Calculated properties

formula, space group, system, functional, result
Ba2La2O5, Cmce, (010) surface, r²SCAN, γ_surf 0.74 J/m²
MnZnTeO6, P4_2nm, temperature: 300, r2SCAN+U, "four-phonon contribution to the total scattering rate of heat-carrying phonons at 300 K (BTE, r2SCAN+U) 5.6 %; phonon mean free path at 50% cumulative lattice thermal conductivity at 300 K (BTE, r2SCAN+U) 72.3 nm"
CuIr2Sc3, Cmmm, -, r²SCAN, volumetric mass density 9.66 g/cm3; decomposition energy (negative if stable) 14 meV atom⁻¹; cohesive energy Ec 5.89 eV/atom; electronic DOS g(EF) 0.51 per eV per atom
Ti3Sc5N8, R-3m, -, r²SCAN, volumetric mass density 4.73 g/cm3; decomposition energy (negative if stable) 4 meV atom⁻¹; cohesive energy Ec 6.62 eV/atom; electronic DOS g(EF) 0.27 per eV per atom
Mo2YSbO9, C2/c, (10-1) face, r2SCAN+rVV10, γ_surf 0.58 J/m²
In4GeS4, Pa-3, -, r2SCAN+rVV10, volumetric mass density 4.84 g/cm3; decomposition energy (negative if stable) -9 meV atom⁻¹; cohesive energy Ec 3.63 eV/atom
RuMg2Si2, C2/m, -, "phonons alone in r2SCAN, at 300 K", "electronic mean free path ℓ at T = 300 K from r²SCAN, with any spin–orbit coupling correction included 6.9 nm; intrinsic (phonon-limited) resistivity ρe-ph at T = 300 K (r²SCAN plus SOC correction, if any) 30.61 μΩ·cm"
Ag3Ti, P4/nmm, -, r²SCAN, root mean square Fermi velocity 7.59 10⁵ m/s; ωp (E ∥ a) 5.55 eV; plasma frequency along the b axis 5.55 eV; plasma energy along the c direction 4.59 eV
MnAsO4·H2O, C2/c, -, r2SCAN+U, bulk modulus B0 63 GPa
InSc2S, P6_3/mmc, -, r2SCAN+rVV10, formation enthalpy -1.35 eV/atom
perovskite IrCaO3, -, (121) face, r²SCAN, γ_surf 1.53 J/m²
Sc4Ba3O9, R-3, -, HSE, volume per atom 14.3 Å^3/atom
ordered Zr0.5Ti0.5Te2, P2/m, -, r2SCAN+rVV10, bulk modulus B0 29 GPa
Sc3AsTe2, R-3m, -, r²SCAN, bulk modulus B0 75 GPa
pyrite-type RhSe2, -, -, r²SCAN, modulus of elasticity in shear 56 GPa; elastic modulus 146 GPa
GaSrN, P4/nmm, -, HSE, theoretical energy band gap 0.00 eV